Simulation summary

compound	space group	case	theory	remark	result	measured
Cd2 Se3 Te1 Zn2	Pm	Cd$_\text{Te}^{×}$ center (next to 1 Cd and 3 Zn), 32-atom cell	HSE06	-	calculated largest E$_g$ near the Fermi energy 0.459 eV; calculated energy gap between occupied and unoccupied states 0.459 eV	-
B2 Ga1 Lu1 N1 O5	P1	middle pair	PBEsol	-	calculated largest E$_g$ near the Fermi energy 3.259 eV; calculated energy gap between occupied and unoccupied states 0.610 eV	-
thortveitite-type indium germanate	C2/m	Nb$_\text{In}$ center, 1 in 6	HSE06	doubtful: the moment doesn't fit the electron count, so bands are partly filled on this k-mesh	calculated largest E$_g$ near the Fermi energy 3.696 eV; calculated energy gap between occupied and unoccupied states 0.000 eV; net spin magnetization integrated over the cell 0.750 μB; largest single-site spin moment (m$_{max}$) 0.523 μB	undoped In2Ge2O7 (C2/m): band gap 4.43 eV
filled skutterudite CeRu4P12	-	-	B3LYP	-	calculated largest E$_g$ near the Fermi energy 1.333 eV; calculated energy gap between occupied and unoccupied states 1.333 eV	band gap 0.09 eV (filled skutterudite, resistivity)
Ga2 Se2 Te1	I4$_1$md	-	MS-PBEl	-	calculated largest E$_g$ near the Fermi energy 2.079 eV; calculated energy gap between occupied and unoccupied states 2.079 eV	-
platinum(IV) sulfide (PtS$_2$)	-	Pt$_\text{S}^{×}$ center in a sheet, 36-atom cell	vdW-DF-C09	-	calculated largest E$_g$ near the Fermi energy 1.690 eV; calculated energy gap between occupied and unoccupied states 1.690 eV	-
2H-SnS2	P-3m1	Ir substituting for Sn, 1 in 9	HSE06	doubtful: a missing or small moment may come from starting with too little spin, or none	calculated largest E$_g$ near the Fermi energy 2.132 eV; calculated energy gap between occupied and unoccupied states 0.000 eV	undoped SnS2 (P-3m1): band gap 2.17 eV
Ga3 In2 P5	I$\bar{4}$m2	V$_\text{P}^{×}$ center (next to 4 Ga), 30-atom cell	HSE06	-	calculated largest E$_g$ near the Fermi energy 1.008 eV; calculated energy gap between occupied and unoccupied states 0.000 eV	Ga0.6In0.4P (alloy, F-43m): band gap 1.85 eV (approximate; 30-35 nm film made by In ion implantation of GaP(111) and annealing)